Crystal	Symmetry	System	Method	Result
Mg2TiO4	P4122	Mo substituting for Ti, 1 in 4	DFT (r2SCAN)	cell length a 5.983 angstrom; lattice parameter c 8.468 angstrom; mean dopant-site bond length (CN = 6) 2.041 angstrom; change in cell volume per atom 1.203 %
trigonal Cd5HgSeTe5	No. 156	substitutional Sb on the Hg site, 1 in 4	DFT (r2SCAN)	cell length a 4.596 angstrom; lattice parameter c 22.72 angstrom; mean dopant-site bond length (CN = 4) 3.055 angstrom; change in cell volume per atom 1.192 %
tetragonal VPt7Ge2	No. 139	substitutional Ti on the vanadium site, 1 in 5	DFT (r2SCAN)	cell length a 3.955 angstrom; lattice parameter c 20.35 angstrom; mean dopant-site bond length (CN = 12) 2.779 angstrom; change in cell volume per atom 0.134 %
trigonal Sc3ZrSn2N2	No. 156	-	DFT (r2SCAN)	cell length a 3.290 angstrom; lattice parameter c 14.51 angstrom